Calculated properties

crystal & case & method & remark & result \\
\hline
decomposition of chemisorbed or physisorbed CH3C(CH2)O to surface-bound CH3C(CH)O and H on N/Ti-terminated TiN(100) & - & rev-vdW-DF2 & this method missed its lab check & intrinsic activation energy of the surface step, from the adsorbed reactant 1.32 eV \\
dissociation of adsorbed CH3O into adsorbed CH3 and O on Ru(10-11) & - & optB88-vdW//rev-vdW-DF2 & the same calculation in rev-vdW-DF2 missed its lab check & intrinsic activation energy of the surface step, from the adsorbed reactant 1.30 eV \\
dissociation of adsorbed CH3C(CH2)N into adsorbed CH3C(CH)N and H on Mo(111) & - & rev-vdW-DF2 & this method missed its lab check & intrinsic activation energy of the surface step, from the adsorbed reactant 0.26 eV \\
decomposition of chemisorbed or physisorbed CH3N(CH3)CHCH2 to surface-bound CH3N(CH3)CCH2 and H on Al/Ni-terminated NiAl(110) & - & RPBE//rev-vdW-DF2 & the reactant is unbound in this method, so this means little & intrinsic activation energy of the surface step, from the adsorbed reactant 1.10 eV \\
dissociation of adsorbed AlI2 into adsorbed AlI and I on Cu(111) & - & r²SCAN+rVV10//rev-vdW-DF2 & the same calculation in rev-vdW-DF2 missed its lab check; the saddle has no imaginary mode on a rigid slab; the top lies below the separated reactants or products & intrinsic activation energy of the surface step, from the adsorbed reactant -0.02 eV \\
reaction Ti(C2H5)CpCl2* → TiCpCl2* + C2H5* on Al-terminated γ-TiAl(110) & - & optB88-vdW//rev-vdW-DF2 & the same calculation in rev-vdW-DF2 missed its lab check; the program warned about an electronic state; the barrier may be far too high, as the path may not begin at the reactant's lowest pose & intrinsic activation energy of the surface step, from the adsorbed reactant 1.24 eV \\
the reaction SiH2I2* → SiH2I* + I* on Si-terminated CoSi2(111) & - & r²SCAN+rVV10//rev-vdW-DF2 & the same calculation in rev-vdW-DF2 missed its lab check & intrinsic activation energy of the surface step, from the adsorbed reactant 0.24 eV; apparent activation energy relative to the gas-phase reactant -0.29 eV \\
the reaction SiI2CH2CHCH2* → CH2CHCH2* + SiI2* on Si-terminated NiSi2(111) & - & rev-vdW-DF2 & this method missed its lab check; a reactant or product has no intact minimum; further bonds break past the saddle & intrinsic activation energy of the surface step, from the adsorbed reactant 0.97 eV \\
reaction Ru(tmm)(CO)3* → Ru(CH2C(CH)CH2)(CO)3* + H* on Al-terminated RuAl(100) & tmm: trimethylenemethane & RPBE//rev-vdW-DF2 & - & intrinsic activation energy of the surface step, from the adsorbed reactant 1.46 eV; apparent activation energy relative to the gas-phase reactant 1.20 eV \\
the reaction AlH2(Cp)* → AlH2* + (Cp)* on Al/Sc-terminated Al3Sc(111) & - & rev-vdW-DF2 & this method missed its lab check & intrinsic activation energy of the surface step, from the adsorbed reactant 0.12 eV; apparent activation energy relative to the gas-phase reactant -1.63 eV \\
the reaction CH3C* → CH3* + C* on Si-terminated C49-TiSi2(021) (axes a < c < b) & - & r²SCAN+rVV10//rev-vdW-DF2 & the same calculation in rev-vdW-DF2 missed its lab check & intrinsic activation energy of the surface step, from the adsorbed reactant 1.51 eV \\
the reaction Mo(OH)N* → MoON* + H* on Mo/N-terminated β-Mo2N(001) & - & RPBE//rev-vdW-DF2 & - & intrinsic activation energy of the surface step, from the adsorbed reactant 1.41 eV \\